Computed values

formula & system & theory & ²⁷Al nuclear quadrupole coupling constant (NQCC) [MHz] & spin density integrated over the atom's Voronoi cell [electrons] \\
\hline
wurtzite AlN & missing nitrogen atom neighboring a hafnium-on-aluminum substitution ($\mathrm{v_{N}}$–$\mathrm{Hf_{Al}}$), charge 0, spin 1, about Cs symmetry, nucleus: Al with 3 N at 1.90 to 1.92 Å, 2.92 Å from the atom with the most spin, mean of 2 alike & PBEsol on HSE06 geometries & 3.94 & 0.221 \\